Compound; System; Theory; Remark; Transition-state level, with the zero of energy at the separated reactants [eV]; ΔE‡ (from the adsorbed state) [eV]; ΔE_r for forming the adsorbed products from the non-interacting reactants [eV]; Reaction energy to the fully separated products, referenced to the separated reactants [eV]
amorphous SiO₂ with 4.1 OH per 100 Å² of surface; "reaction [C5H13O2Si]* + Ru(dmbd)(CO)3 → [C5H13O2Si]Ru(dmbd)(CO)2* + CO (Ru(dmbd)(CO)3 = tricarbonyl(2,3-dimethylbutadiene)ruthenium) at a full inhibitor layer of trimethoxy(propyl)silane (bound by Si(nPr)(OMe)3 + H* → SiC5H13O2* + CH4O; 2.8 per nm²), in-plane cell area 1.45 nm²"; rev-vdW-DF2//r2SCAN+rVV10; "not checked against measurements; one patch of a glass that a learned potential made; the slab has a lower form"; 1.49; 2.04; 1.45; 1.54